Formula & Symmetry & Method & V/N [Å^3/atom] \\
\hline
NbSi$_4$C$_5$ & Imm2, no. 44 & GGA-PBEsol & 11 \\